Compound & System & Method & Remark & Result \\
\hline
ion-pair production in the gas phase (e + TiCl$_{4}$ → TiCl$_{3}$⁺ + Cl⁻ + e) & - & PBE0-D3(BJ)//ωB97X-D3(BJ) & not checked against measurements & thermodynamic threshold (T = 0 K) 9.25 eV \\
the reaction Rh(CH2CHCH2)(CO)2* → Rh(CH2CHCH2)(CO)* + CO* on Rh(211) & - & RPBE//rev-vdW-DF2 & - & forward barrier E$_{a}$,fwd, referenced to the adsorbed reactant 0.05 eV; saddle-point energy with respect to the gaseous reactant -2.25 eV \\
OH-terminated a-InGaZnO$_{4}$ with 6.9 HF/nm² adsorbed (rearranged structure) & 1.16 nm² cell & r²SCAN+rVV10 & a rebuilt layer, which a real surface needn't reach; from a provisional projection; one patch of a glass that a learned potential made & initial-state average ICOHP of the back bonds to O left unbroken, for surface Zn that gains 1 added F neighbors -1.54 eV; mean ICOHP of the intact Zn–O back bonds after modification, for surface Zn bonded to 1 added F -1.87 eV \\
otherwise H-covered Si(001)-(2×1) with SB steps (nonrebonded) & reaction NH3(g) → NH2* + H* (dissociative adsorption) at two neighbouring atoms of a step's edge (bare Si and bare Si), 4.73 nm² cell & RPBE//r²SCAN+rVV10 & not checked against measurements & binding energy before reaction (negative if bound) -0.97 eV; overall reaction energy, from the separated reactants to the product -1.92 eV \\
beta-N$_{4}$Si$_{3}$ & Ti on the Si site paired with antisite Si on the N sublattice (Ti$_{\mathrm{Si}}$–Si$_{\mathrm{N}}$), charge +3, Cs symmetry, local vibrational mode: the highest of 4, mainly a stretch of N-Si & r2SCAN & may lie within the host's longitudinal optical band & change in harmonic wavenumber when the defect's silicon-28 atom is replaced by silicon-30 -4.3 cm^-1 \\
amorphous multicomponent oxide with In, Ga and Zn cations in a mole ratio of 1:2:1 & O atom (bonded to 1 In and 3 Ga at 1.84 to 2.39 Å), defect-free, quenched sample 3 & LAK on r²SCAN geometries & such values missed their lab check; a learned potential made the glass & C_Q(¹⁷O) 2.93 MHz \\
reaction NH3* + Cl* → NH2* + HCl* on TiSi(210) & - & non-spin-polarized r²SCAN+rVV10//rev-vdW-DF2 in VASP & the same calculation in rev-vdW-DF2 missed its lab check; these minima needn't be the lowest & E$_{TS}$ − E$_{min}$, with min the local minimum just before the transition state 1.983 eV; reverse barrier from the local minimum just after the transition state 0.026 eV \\
an extra Mg atom in amorphous Cu50Ta50 & relaxed from the largest voids, mean over sites & PBEsol on r²SCAN geometries & the same calculation in r2SCAN missed its lab check; a learned potential made the glass; single hops understate the barrier to diffusion & smallest single-jump activation barrier 1.39 eV \\